Calculated properties

GGA-PBEsol run on RhCo₄ (010) surface [Immm, no. 71], d_slab = 5.2 Å finished: mean nearest-neighbour (NN) spacing = 2.415 angstrom, separation of the film's two opposite outermost atomic planes = 3.573 angstrom, separation of the closest pair of atoms = 2.367 angstrom
WC run on alpha-Ga₂O₃ [R3̄c, no. 167] finished: theoretical electronic band gap = 2.29 eV [observed: band gap 5.1 eV (α, corundum)]